Simulation summary

formula & symmetry & case & method & result \\
\hline
Ta$_{5}$Mo$_{2}$ & I4/mmm & (101) surface, 9.6 Å slab & DFT-r2SCAN & density of states within about 0.2 eV of the Fermi level 0.805 states/eV per atom \\
Pt$_{2}$NiAg & R$\bar{3}$m & - & r²SCAN+rVV10 & density of states within about 0.2 eV of the Fermi level 0.647 states/eV per atom; mean Fermi velocity 5.458 10⁵ m/s; spin polarisation near the Fermi level -44.97 %; largest spin moment on one atom 1.111 μB \\